Simulation summary

Q: What does DFT-r2SCAN give for ScAgAl (space group P-6m2)?
A: The density of states within about 0.2 eV of the Fermi level is 0.705 states/eV per atom, the mean Fermi velocity is 4.348 10⁵ m/s, the Drude plasma energy (mean over directions) is 4.962 eV, the Drude plasma energy (in the basal plane) is 4.111 eV, the Drude plasma energy (along c) is 6.330 eV and the resistivity times mean free path, ρλ (mean over directions) is 10.73 10⁻¹⁶ Ω m².

Task: estimate the SCAN result for hexagonal Hf2BSe (space group P63/mmc) (remark: doubtful: it includes the strain energy of another functional's geometry).
Answer: formation energy -1.13 eV/atom

Q: What does PET-OMat-S (machine-learned potential) give for SrLa2Ag (space group P4mm)?
A: The elastic constant C44 is 16.76 GPa, the Poisson's ratio (Hill average) is 0.248, the longitudinal speed of sound in a polycrystal is 2.668 km/s, the transverse speed of sound in a polycrystal is 1.544 km/s and the elastic Debye temperature is 155.5 K.

Task: estimate the DFT-PBEsol result for tetragonal Mg3ZnO4 (space group P4/nmm) (remark: without LO-TO splitting).
Answer: highest zone-center phonon frequency 658 cm-1